Calculated properties

We ran CHGNet 0.3.0 (machine-learned potential) on a freestanding sheet of C (carbon) (+4% uniaxial strain in its plane, at right angles to a shortest lattice vector, other dimensions held) and found that its lowest q = 0 optical phonon frequency ν_opt (minus sign if imaginary) is 497.2 cm⁻¹.
We ran EAM (force field) on Fe3CoPtNi in P4mm (remark: doubtful: it relaxed to a cell whose proportions differ from the given one's by over 8%) and found that its average volume per atom is 11.6 Å^3/atom.
We ran LDA (VWN) on BN (boron nitride) in Fmm2, No. 42 (-2.4% uniaxial strain along [100]) and found that its conduction-band effective mass is 0.46 mₑ.
When Sr2CuO2I2 in I4/mmm (-2.4% uniaxial strain along [110]) is calculated with LDA (remark: doubtful), the electronic density of states near the Fermi level (within about 0.2 eV) is 0.137 states/eV per atom and the uniaxial stress (tension positive) is -2.969 GPa.
We ran PBE0 on AgBiPCl in Pmn21, No. 31 (+0.75% uniaxial strain along [100]) and found that its calculated band gap is 1.58 eV.
We ran PBEsol+D3(BJ) on rock-salt potassium fluoride (+1.6% biaxial strain in the (001) plane) and found that its energy relative to the unstrained structure is 2.659 meV per atom and its avg. in-plane stress (+ = tension) is 1.436 GPa.
When Zr2CTl in P63/mmc is calculated with r²SCAN, the bulk modulus B_0 is 125 GPa.
When HfSiO4 in P-6m2 is calculated with r²SCAN+rVV10 (remark: doubtful), the directionally averaged hole effective mass (harmonic mean) is 2.109 mₑ.